DFT results

We ran r²SCAN on r²SCAN+rVV10 geometries on a C atom (bonded to 2 H, N and C) of intact adsorbed BuNH2 on amorphous Al2O3 with 7.2 OH per nm² (coverage 0.90 per nm²) (remark: one small patch, and a learned potential made the glass; the surface is metastable, as it has a lower form) and found that its Bader atomic charge q(C) in the electronic ground state is 0.32 e, its Bader charge on C in the core-hole state, including the charge of the hole is -0.74 e and its screening electrons gained by the adsorbate with the core hole (Bader count, which overstates charge transfer) is 0.10.
We ran r²SCAN on r²SCAN+rVV10 geometries on a C atom (in C4F5; bonded to 2 C, and to Ti of the surface) of reacted octafluorocyclobutane (split into F (on Ti), C4F5 (on Ti) and 2 × F (on Si and Ti)) on pristine (001) facet of C54-type TiSi2 (adsorption density 0.64 nm⁻²) (remark: the thin slab distorts; the surface is metastable, as it has a lower form; other products may be lower) and found that its Bader atomic charge q(C) in the electronic ground state is -0.35 e, its Bader charge on C in the core-hole state, including the charge of the hole is -1.14 e and its screening electrons gained by the adsorbate with the core hole (Bader count, which overstates charge transfer) is 0.68.
When a C atom (in C4H11NSi; bonded to 2 H, N and C; one of 2 alike) of the adsorbed product of the step O-SiH2(NEt2)* + H → O-SiH(NEt2)* + H2 (earlier: SiH2(NEt2)2 binds at O-H and loses NEt2 as HNEt2) on (101)-oriented α-cristobalite SiO2 with a single-silanol surface concentration of 4.9 × 10¹⁴ cm⁻² (adsorption density 0.61 nm⁻²) is calculated with r²SCAN on r²SCAN+rVV10 geometries (remark: the product may have lower forms), the Bader atomic charge q(C) in the electronic ground state is 0.29 e, the Bader charge on C in the core-hole state, including the charge of the hole is -0.76 e, the screening electrons gained by the adsorbate with the core hole (Bader count, which overstates charge transfer) is 0.08 and the peak-to-peak variation of the initial-state carbon 1s shift among like atoms is 0.34 eV.
We ran r²SCAN on r²SCAN+rVV10 geometries on a C atom (bonded to 3 H and C; C-C 1.52 Å) of intact adsorbed SiMe3(NEt2) on (2×2)-O_hcp/Ru(0001) at θ_O = 0.25 (adsorption density 0.99 nm⁻²) (remark: the hole is probably overscreened in this small cell) and found that its Bader charge on C in the core-hole state, including the charge of the hole is -1.10 e and its screening electrons gained by the adsorbate with the core hole (Bader count, which overstates charge transfer) is 0.32.
When a C atom (in a molecule with no bond to the surface; bonded to 3 H and C; one of 2 alike) of intact adsorbed iPrOH on Si(100)-(2×1):H,OH with one of each on every dimer and all OH along the same edge of the row (adsorption density 0.85 nm⁻²) is calculated with r²SCAN on r²SCAN+rVV10 geometries, the Bader atomic charge q(C) in the electronic ground state is 0.07 e, the Bader charge on C in the core-hole state, including the charge of the hole is -1.14 e, the screening electrons gained by the adsorbate with the core hole (Bader count, which overstates charge transfer) is 0.06 and the peak-to-peak variation of the initial-state carbon 1s shift among like atoms is 0.07 eV.
When a C atom (in C3H9Si; bonded to 3 H and Si; C-Si 1.92 Å) of reacted SiMe3(NHSiMe3) (split into C3H10NSi (on Ta) and C3H9Si (on Ta)) on clean, distorted cubic TaN(100) surface (adsorption density 0.65 nm⁻²) is calculated with r²SCAN on r²SCAN+rVV10 geometries (remark: the thin slab distorts; the surface is metastable, as it has a lower form; other products may be lower), the Bader atomic charge q(C) in the electronic ground state is -0.65 e, the Bader charge on C in the core-hole state, including the charge of the hole is -1.39 e and the screening electrons gained by the adsorbate with the core hole (Bader count, which overstates charge transfer) is 0.49.
We ran r²SCAN on r²SCAN+rVV10 geometries on a C atom (bonded to 3 H and C) of intact adsorbed acetic acid on fluorinated (-111) facet of m-HfO2 (θ_F = 18.3 nm⁻²) (adsorption density 0.76 nm⁻²) (remark: the surface is metastable, as it has a lower form; a bond of the surface opens) and found that its Bader atomic charge q(C) in the electronic ground state is -0.02 e, its Bader charge on C in the core-hole state, including the charge of the hole is -1.12 e and its screening electrons gained by the adsorbate with the core hole (Bader count, which overstates charge transfer) is 0.09.
When a C atom (bonded to 2 H, C and Al, and to Ir of the surface) of intact adsorbed AlEt3 on pristine Ir(111) (adsorption density 0.98 nm⁻²) is calculated with r²SCAN on r²SCAN+rVV10 geometries (remark: partly dissociated, with a bond stretched by over 18%), the Bader atomic charge q(C) in the electronic ground state is -0.25 e, the Bader charge on C in the core-hole state, including the charge of the hole is -1.12 e and the screening electrons gained by the adsorbate with the core hole (Bader count, which overstates charge transfer) is 0.72.
We ran r²SCAN on r²SCAN+rVV10 geometries on a C atom (bonded to H and 2 C) of intact adsorbed hexafluoroacetylacetone (enol) on hydroxylated m-ZrO2(-111) slab with 4.5 bridge-bonded OH per nm² of surface (adsorption density 0.75 nm⁻²) (remark: at best metastable, as a reacted form is lower; a bond of the surface opens) and found that its Bader atomic charge q(C) in the electronic ground state is 0.14 e, its Bader charge on C in the core-hole state, including the charge of the hole is -1.21 e and its screening electrons gained by the adsorbate with the core hole (Bader count, which overstates charge transfer) is 0.18.
We ran r²SCAN on r²SCAN+rVV10 geometries on a C atom (in C8H24N4Ta; bonded to 3 H and N; one of 8 alike) of reacted Ta(NMe2)5 (split into C8H24N4Ta (on Rh) and C2H6N (on Rh)) on pristine Rh(111) (adsorption density 1.01 nm⁻²) (remark: other products may be lower) and found that its Bader atomic charge q(C) in the electronic ground state is 0.39 e and its peak-to-peak variation of the initial-state carbon 1s shift among like atoms is 0.24 eV.
When a C atom (bonded to H, C and S, and to Mo of the surface) of intact adsorbed thiophene on bare Mo(110) (coverage 0.89 per nm²) is calculated with r²SCAN on r²SCAN+rVV10 geometries (remark: at best metastable, as a reacted form is lower), the Bader atomic charge q(C) in the electronic ground state is -0.34 e, the Bader charge on C in the core-hole state, including the charge of the hole is -1.15 e and the screening electrons gained by the adsorbate with the core hole (Bader count, which overstates charge transfer) is 0.87.
When the (V_{C} + V_{C}) complex in 4H-carborundum [P63mc] (4H polytype, charge +2, on the C site with 4 Si at 1.89 Å and the C site with 4 Si at 1.88 to 1.90 Å, atom: C with 4 Si at 1.84 to 1.91 Å, 3.1 Å from the defect) is calculated with DFT (r2SCAN) (remark: the vacancy's electrons may be shared out unevenly), the ground-state q_Bader(C) is -2.69 e and the C Bader charge variation ΔQ with respect to the perfect lattice is 0.04 e.